## B1 Sn1 Y3 (No. 221)
r2SCAN results
phonon-limited resistivity at 300 K along the most conductive direction (r2SCAN): 74.57 uOhm cm
r2SCAN electrical resistivity anisotropy ratio (max/min): 1
ρph(77 K) from Ziman's formula with r2SCAN: 11.41 uOhm cm
phonon-limited (1/ρ)(dρ/dT) at T = 300 K from r2SCAN: 0.398 % per K
Drude momentum relaxation time at T = 300 K calculated with r²SCAN: 19.7 fs
r2SCAN plasma frequency: 1.83 eV

## Li1 Na1 O6 V2 (No. 146)
GW (G₀W₀@r2SCAN) results
theoretical VBM–CBM gap: 3.97 eV

## Ag1 Li1 O1 (No. 67)
r2SCAN results
cell volume per atom: 12.2 Å^3/atom

## Cu1 Si1 Y1 (No. 194)
PBEsol results
heat of formation: -0.73 eV per atom

## Cl2 Hf1 Se2 (No. 12)
r2SCAN+rVV10 results
heat of formation: -1.54 eV per atom

## C2 Ca1 N2 S2 (No. 15)
r2SCAN+rVV10 results
density ρ: 2.20 g cm⁻³
E_compound − E_competing phases: 188 meV atom⁻¹
cohesive energy: 5.30 eV per atom

## As1 Cu1 Se1 (No. 62)
r2SCAN results
heat of formation: -0.17 eV per atom

## Sn1 Tl3 Zr5 (No. 193)
r2SCAN results
heat of formation: -0.26 eV per atom